Lu₂Au₂In (P4/mbm), r2SCAN structure by r2SCAN + SOC → mean Fermi velocity v_F 5.57 ×10⁵ m/s